DFT results

## hexagonal La₂O₃(0001) surface with a hydroxyl density of 10.0 OH/nm², reaction [C4H9S]* + Ru(tmm)(CO)3 → [C4H9S]Ru(tmm)(CO)2* + CO (Ru(tmm)(CO)3 = tricarbonyl(trimethylenemethane)ruthenium) at a full inhibitor layer of butanethiol (bound by BuSH + OH* → C4H9S* + H2O; 5.8 per nm²), less one molecule per cell,, 1.20 nm² supercell
r²SCAN+rVV10 results
remark: a spectator ligand has slipped on or left its metal; an unconfirmed saddle; other bonds change too; the slab has a lower form; the surface has many forms, and lower ones may exist
Bader charge of the reacting S atom at the transition state: -0.55 e
Bader charge of the reacting Ru atom at the transition state: 0.88 e
Bader charge of the reacting C atom at the transition state: 1.13 e

## clean (111) surface of copper, reaction C8H17S* + H2O → OctSH + OH* at a full inhibitor layer of 1-octanethiol (bound by OctSH → C8H17S* + ½ H2; 6.1 per nm²), 1.48 nm² supercell
r²SCAN+rVV10 results
Bader charge of the reacting S atom at the transition state: -0.14 e
Bader charge of the reacting O atom at the transition state: -1.18 e
Bader charge of the reacting H atom at the transition state: 0.19 e

## bare TiN(100) surface, reaction CH3S* + H2 → MeSH + H* at a full inhibitor layer of methanethiol (bound by MeSH → CH3S* + ½ H2; 6.2 per nm²), 1.78 nm² supercell
r²SCAN+rVV10 results
Bader charge of the reacting S atom at the transition state: -0.36 e

## bare W(110), reaction [C4H9S]* + WF6 → F* + [C4H9S]WF5* at a full inhibitor layer of butanethiol (bound by BuSH → C4H9S* + ½ H2; 6.1 per nm²), 1.48 nm² cell
r²SCAN+rVV10 results
remark: an inhibitor lifts off the surface, over an unknown barrier; includes a rearrangement of the surface
Bader charge of the reacting S atom at the transition state: -0.36 e
Bader charge of the reacting F atom at the transition state: -0.76 e